Within r2SCAN, chalcopyrite lithium indium ditelluride is found to have a mass per unit volume of 4.69 g/cm^3, a decomposition energy (negative if stable) of -39 meV per atom and a cohesive energy per atom of 2.91 eV/atom. In experiments on LiInTe2 (I-42d), the density is 4.87 g/cm³ (tetragonal).
Within r2SCAN+U, Nd2WO6 (P212121) is found to have a mass per unit volume of 7.36 g/cm^3 and a decomposition energy (negative if stable) of -40 meV per atom. Measurements on Nd2WO6 (monoclinic, scheelite-related, C2/c) find a density of 7.55 g/cm³ (single crystal, X-ray density, X-ray diffraction).
Within r2SCAN+rVV10, orthorhombic BiSb2As (No. 31) is found to have a mass per unit volume of 7.50 g/cm^3, a cohesive energy per atom of 2.80 eV/atom and a density of states at the Fermi level of 0.049 per eV per atom.
Within r2SCAN, Hf2N (Pnnm) (no spin) is found to have a mass per unit volume of 13.41 g/cm^3, a cohesive energy per atom of 7.19 eV/atom and a density of states at the Fermi level of 0.375 per eV per atom.
Within r2SCAN, orthorhombic ordered ScGa0.5Al0.5 (No. 38) is found to have a mass per unit volume of 3.92 g/cm^3, a decomposition energy (negative if stable) of 51 meV per atom, a cohesive energy per atom of 4.17 eV/atom and a density of states at the Fermi level of 0.62 per eV per atom.
rhombohedral Pb6TeO12 (No. 146) was studied in r2SCAN, where its mass per unit volume equals 9.09 g/cm^3, its decomposition energy (negative if stable) equals 58 meV per atom and its cohesive energy per atom equals 3.89 eV/atom.
MgZr6Al3C8 (Pm) was studied in r2SCAN, where its mass per unit volume equals 5.51 g/cm^3, its decomposition energy (negative if stable) equals 86 meV per atom, its cohesive energy per atom equals 6.64 eV/atom and its density of states at the Fermi level equals 0.13 per eV per atom.
Within r2SCAN, tetragonal BaAcH4 (No. 123) is found to have a mass per unit volume of 5.41 g/cm^3, a decomposition energy (negative if stable) of 30 meV per atom, a cohesive energy per atom of 3.12 eV/atom and a density of states at the Fermi level of 0.30 per eV per atom.
half-Heusler ScPdBi was studied in r2SCAN, where its mass per unit volume equals 8.84 g/cm^3, its decomposition energy (negative if stable) equals -143 meV per atom and its cohesive energy per atom equals 4.38 eV/atom.
triclinic Cr4Ti5SiO18 (No. 2) was studied in r2SCAN+U, where its mass per unit volume equals 4.53 g/cm^3.
Within r2SCAN, orthorhombic Ca2AgO3 (No. 71) is found to have a mass per unit volume of 4.78 g/cm^3, a decomposition energy (negative if stable) of 96 meV per atom, a cohesive energy per atom of 4.73 eV/atom and a density of states at the Fermi level of 0.10 per eV per atom.
tetragonal Rb2MgBr4 (No. 139) was studied in r2SCAN+rVV10, where its mass per unit volume equals 3.66 g/cm^3, its decomposition energy (negative if stable) equals 8 meV per atom and its cohesive energy per atom equals 3.21 eV/atom.
Within r2SCAN, orthorhombic ZrW2N4 (No. 26) is found to have a mass per unit volume of 10.72 g/cm^3, a decomposition energy (negative if stable) of 42 meV per atom and a cohesive energy per atom of 6.91 eV/atom.
monoclinic TaVO5 (No. 9) was studied in r2SCAN+U, where its mass per unit volume equals 5.17 g/cm^3 and its decomposition energy (negative if stable) equals 31 meV per atom.
Within r2SCAN, Ba3ZrSnO6 (R-3) is found to have a mass per unit volume of 6.01 g/cm^3 and a cohesive energy per atom of 5.70 eV/atom.
Within r2SCAN, cubic Mg2Cu3Zn (No. 212) is found to have a mass per unit volume of 5.86 g/cm^3, a decomposition energy (negative if stable) of -5 meV per atom, a cohesive energy per atom of 2.94 eV/atom and a density of states at the Fermi level of 0.45 per eV per atom.
nevskite (BiSe) (P-3m1) was studied in rev-vdW-DF2, where its mass per unit volume equals 7.96 g/cm^3, its decomposition energy (negative if stable) equals 2 meV per atom and its density of states at the Fermi level equals 0.07 per eV per atom. As measured, it has a density of 7.98 g/cm³.
Within r2SCAN+rVV10, orthorhombic BeAl2Te4 (No. 38) is found to have a mass per unit volume of 4.61 g/cm^3, a decomposition energy (negative if stable) of 91 meV per atom and a cohesive energy per atom of 3.48 eV/atom.
cubic Sr3NdO4 (No. 221) was studied in r2SCAN, where its mass per unit volume equals 5.87 g/cm^3, its decomposition energy (negative if stable) equals 66 meV per atom and its density of states at the Fermi level equals 0.20 per eV per atom.
monoclinic yttrium monocarbide (No. 8) was studied in r2SCAN, where its mass per unit volume equals 4.47 g/cm^3, its cohesive energy per atom equals 6.24 eV/atom and its density of states at the Fermi level equals 0.295 per eV per atom.
monoclinic CuMg(SO4)2 (No. 14) was studied in r2SCAN+U, where its mass per unit volume equals 3.36 g/cm^3 and its decomposition energy (negative if stable) equals -11 meV per atom.
Tb3Al (P63/mmc) was studied in r2SCAN, where its mass per unit volume equals 7.76 g/cm^3 and its density of states at the Fermi level equals 0.99 per eV per atom.
Within r2SCAN+rVV10, LiCaSnCl5 (P1) is found to have a mass per unit volume of 2.56 g/cm^3, a decomposition energy (negative if stable) of 83 meV per atom and a cohesive energy per atom of 3.69 eV/atom.
Within PBEsol, hexagonal CaBeGe (No. 194) is found to have a mass per unit volume of 3.58 g/cm^3 and a density of states at the Fermi level of 0.26 per eV per atom.